Simulation summary

DFT (PBEsol) predicts that a neutral N interstitial (N_i) in Ti3VC2 [P63/mmc] (48-atom cell, chemical potentials of the pure elements) (remark: doubtful: the cells may differ in a second way, such as a distortion that only some of them made, so their differences needn't come from the stated change) has an energy of formation of -4.28 eV. rVV10 gives the neutral S vacancy (Vac_S) (site 6 of 7) in ordered MoVS3.5Se0.5 [P3m1] (36-atom cell, chemical potentials of the pure elements) an energy of formation of 3.06 eV. r2SCAN+SOC predicts that substitutional Zn on the Ga site (Zn_Ga) (site 2 of 2) in Sc9Ga3O2 [P-3m1] (substituted fraction x = 1/6) has an energy of substitution of 0.72 eV. r2SCAN meta-GGA predicts that a (001) slab of Sr2SnS3 [C2/c] (11.9-Å-thick slab) has a valence band maximum below the vacuum level of 3.75 eV. DFT (PBEsol) predicts that C substituting for N in Mo3Pd2N [P4132] (1 in 4) has an energy of substitution of 1.14 eV. TM gives substitutional Co on the Pt site (Co_Pt) (site 3 of 3) in PtS [P42/m] (Co doping level: 6.25%) a net spin magnetization integrated over the cell of 1 Bohr magnetons and a maximum atom-resolved spin moment of 1.044 Bohr magnetons. HSE06 hybrid DFT gives a (101) slab of Ti2Ge [I4/mcm] (7.8-Å-thick slab) (remark: doubtful: it includes the strain energy of another functional's geometry) an E_surf of 2.02 J m⁻². HSE06 hybrid DFT gives the (11-20) surface of Ta2Nb2CN [P3m1] (4.7 Å film) a computed electronic band gap of 0.00 eV. r2SCAN+rVV10 gives substitutional Ru on the S site (Ru_S) (site 2 of 3) in HfS3 [P21/m] (Ru doping level: 8.33%) a net spin magnetization integrated over the cell of 2 Bohr magnetons and a maximum atom-resolved spin moment of 1.218 Bohr magnetons. rVV10 predicts that a 2D slab of Al2Te5 [C2/m] (N = 2 layers) has a cleavage energy E_cl of 0.37 J m⁻². HSE06 hybrid DFT predicts that substitutional Pb on the Mg site (Pb_Mg) in ordered SrMgSi0.5Ge0.5 [P4mm] (substituted fraction x = 1/8) has an energy of substitution of 1.39 eV. r2SCAN+rVV10 predicts that substitutional Cr on the Mo site (Cr_Mo) (next to 4 S and 2 Se) in Ta2Mo3S5Se5 [P1] (substituted fraction x = 1/6) has a mean density of states in a window of roughly ±0.4 eV centred on E_F of 0.375 states/eV per atom. HSE06+D3(BJ) predicts that La4MoSeS2Te8 [Cm] has a spin polarisation near the Fermi level of -19.32 % and a maximum atom-resolved spin moment of 1.062 Bohr magnetons. DFT (PBEsol) predicts that the neutral Ba vacancy (V_Ba) in Ba2LaNbO6 [P21/c] (40 atoms per supercell) has a maximum atom-resolved spin moment of 0.236 Bohr magnetons. HSE12s predicts that a (010) slab of ZnGaNO [Pmc21] (16.7-Å-thick slab) has a computed electronic band gap of 2.52 eV. r2SCAN meta-GGA gives the neutral Cd vacancy (V_Cd) in hexagonal LiCdBO3 (36 atoms per supercell) a net spin magnetization integrated over the cell of 2 Bohr magnetons and a maximum atom-resolved spin moment of 0.439 Bohr magnetons. DFT (PBEsol) predicts that Ca2Pd3AuAs4 [P-4m2] (remark: doubtful: it relaxed to a cell whose proportions differ from the given one's by over 8%) has a mean density of states in a window of roughly ±0.4 eV centred on E_F of 0.352 states/eV per atom. HSE12 predicts that substitutional Si on the C site (Si_C) in hexagonal WC [P-6m2] (Si doping level: 12.5%) has a mean density of states in a window of roughly ±0.4 eV centred on E_F of 0.114 states/eV per atom. r2SCAN meta-GGA gives a (100) slab of CoIn5 [I4/mcm] (10.4-Å-thick slab) a mean density of states in a window of roughly ±0.4 eV centred on E_F of 0.598 states/eV per atom. PET-OMAD-S+D3(BJ) (machine-learned potential) gives BiSb3Se2Te4 [Pm] an E_f of -0.21 eV atom⁻¹. r2SCAN+D3(BJ) gives a neutral O self-interstitial (O_i) in RbVOBr4 [C2] (28 atoms per supercell) a computed widest DOS gap near the Fermi level E_F of 0.824 eV and a computed ε(lowest unoccupied) − ε(highest occupied) of 0.824 eV. rMS-RPBEl gives RaAs2O6 [P-31m] (remark: doubtful: it includes the strain energy of another functional's geometry) an E_f of -1.58 eV atom⁻¹. MACE-MPA-0 (machine-learned potential) gives MoRh3Al2 [P4/mmm] a B_0 of 229 GPa. DFT (PBEsol) gives a (100) slab of Sr2Ti2Bi2OF2 [I4/mmm] (8.1-Å-thick slab) a work function φ of 2.53 eV. HSE06 hybrid DFT gives the (100) surface of BaAg3Sn [I4mm] (9.9 Å film) (remark: doubtful: it includes the strain energy of another functional's geometry) an E_surf of 0.69 J m⁻². PBEsol+DMFT gives a 2D slab of PVS4 [C2/m] (N = 2 layers) a computed electronic band gap of 0.00 eV. r2SCAN meta-GGA gives substitutional Be on the Si site (Be_Si) in FeSi2 [P4/mmm] (substituted fraction x = 1/16) an energy of substitution of -0.06 eV. HISS predicts that substitutional Co on the Mn site (Co_Mn) (site 2 of 2) in CaMn2SnO6 [R3] (substituted fraction x = 1/8) has a computed widest DOS gap near the Fermi level E_F of 2.656 eV, a computed ε(lowest unoccupied) − ε(highest occupied) of 2.656 eV, a net spin magnetization integrated over the cell of 30 Bohr magnetons and a maximum atom-resolved spin moment of 4.360 Bohr magnetons. PBE0 gives a neutral As antisite on the Al site (As_Al) (site 2 of 2) in ordered Ga0.4Al0.6As [C2] (40 atoms per supercell) a computed ε(lowest unoccupied) − ε(highest occupied) of 1.510 eV. SCAN+rVV10 gives substitutional Bi on the Te site (Bi_Te) in Mg2TeCl2 [R-3m] (substituted fraction x = 1/7) (remark: doubtful: it includes the strain energy of another functional's geometry) an energy of substitution of 2.26 eV. r2SCAN meta-GGA predicts that substitutional Ge on the In site (Ge_In) in MgTiPdIn [P4mm] (substituted fraction x = 1/8) has a cell parameter a of 3.094 Å, a unit-cell parameter c of 7.508 Å, an average nearest-neighbor distance at the 12-coordinate dopant site of 3.043 Å and a lattice volume change on a per-atom basis of -1.089 %. GW (G0W0 from r2SCAN) gives C substituting for O (site 2 of 4) in CaGa4O7 [C2/c] (7.14% C) a computed widest DOS gap near the Fermi level E_F of 4.146 eV and a computed ε(lowest unoccupied) − ε(highest occupied) of 4.146 eV.